DFT results

Zn3WN4 [Pmn21], neutral W vacancy | r2SCAN+rVV10 | total magnetic moment difference (cell with one vacancy minus perfect cell): 0.00 μ_B
monoclinic ordered In$_{0.125}$Ga$_{0.875}$N [Cm, monoclinic] | r2SCAN+rVV10 | incompressibility: 191 GPa
(3 1 0) tetragonal dimanganese boride surface | DFT-r2SCAN | vacuum work function: 4.23 eV
Hf3Mn2Ga6 [Pmmn] | DFT-r2SCAN | maximum atomic magnetic moment μ$_{max}$: 3.32 μ_B | spontaneous magnetization: 0.00 T | magnitude of the spin polarization at the Fermi level: 0.00 % | lowest energy among non-FM spin configurations, referenced to FM: -40 meV per magnetic atom
rhombohedral MgCN$_{2}$ (magnesium cyanamide) [R$\bar{3}$m, rhombohedral] | r2SCAN+rVV10 | self-trapped hole (STH) level above E$_{v}$: 0.89 eV | self-trapping energy for holes: 0.22 eV
orthorhombic TbRhGe [Pnma, orthorhombic] | DFT-r2SCAN | incompressibility: 127 GPa
monoclinic YPaRh$_{2}$ [P2$_{1}$/m, monoclinic] | DFT-r2SCAN | ΔE$_{f}$: -0.92 eV/atom
tetragonal Zr$_{2}$Si (dizirconium silicide) [I4/mcm, tetragonal], He interstitial defect | DFT-r2SCAN | He–host binding energy for a single guest atom: -2.32 eV | ΔV on adding one He atom: 4.6 Å^3 | change in the cell's net magnetic moment due to a single helium interstitial: 0.00 μ_B
(1 1 1) pyrochlore praseodymium stannate surface | DFT-r2SCAN (remark: may be polar) | surface energy σ: 1.59 J/m²
(01$\bar{1}$5) rhombohedral Sr$_{4}$Te$_{3}$ surface [R$\bar{3}$m, rhombohedral] | r2SCAN+rVV10 | vacuum work function: 2.56 eV
Pb15OsTe24 [P1] | r2SCAN+rVV10 | shear modulus G: 11 GPa | E-modulus: 30 GPa
tetragonal Mg$_{3}$MnTe$_{4}$ [P$\bar{4}$m2, tetragonal] | r2SCAN+rVV10 | magnetic moment: 0.00 μB per atom
triclinic Ag$_{24}$OsP$_{7}$Te$_{32}$ [P1, triclinic] | r2SCAN+rVV10 | shear modulus G: 12 GPa | E-modulus: 32 GPa
Mg3HgZn12Te16 [I-4m2], (116) surface | DFT-r2SCAN | surface energy σ: 0.47 J/m²
orthorhombic La$_{3}$CoO$_{7}$ [Cmcm, orthorhombic] | r2SCANh | calculated band gap E$_{g}$: 0.53 eV
triclinic Lu$_{24}$Cu$_{7}$WO$_{48}$ [P1, triclinic] | r2SCAN+U | incompressibility: 162 GPa
NiGeTeO6 [P-31c] | r2SCAN+U+rVV10 | maximum atomic magnetic moment μ$_{max}$: 1.75 μ_B | spontaneous magnetization: 0.00 T | lowest energy among non-FM spin configurations, referenced to FM: -6 meV per magnetic atom
BaNi2Sn2 [C2/m] | r2SCAN+rVV10 | elongation of the equilibrium crystal habit: 1 | ECS flatness: 1.464 | area fraction of the dominant facet family in the Wulff shape: 31 % | area-weighted mean surface energy from the Wulff construction: 0.97 J/m² | formation energy ΔE$_{f}$ for a 5 nm crystallite: -0.254 eV/atom | degree of sphericity of the equilibrium crystal habit: 0.92
monoclinic lanthanum tantalate, Ge replacing Ta | the study of a defect (r2SCAN, against HSE06's band edges) | ΔE$_{f}$ of the defect at midgap under optimal growth conditions for its formation: 0.69 eV
(0 1 1) orthorhombic Sm$_{3}$Cu$_{6}$Sn$_{5}$ surface [Immm, orthorhombic] | DFT-r2SCAN | surface energy σ: 0.92 J/m²
rhombohedral SnGeNb$_{2}$(PO$_{4}$)$_{6}$ [R3, rhombohedral] | r2SCANh | calculated band gap E$_{g}$: 4.68 eV
(2 1 1) tetragonal Tl$_{9}$HoTe$_{6}$ surface [I4/m, tetragonal] | r2SCAN+rVV10 (remark: perhaps lowered by a distortion) | surface energy σ: 0.37 J/m²
Rb2Sn2Te3 [C2/c] | DFT-HSE06 | calculated minimum vertical gap between the valence and conduction bands: 1.07 eV | calculated E$_{g}$ (with SOC): 0.99 eV
CrZr24W7N48 [Cm] | DFT-HSE06 | calculated band gap E$_{g}$: 2.52 eV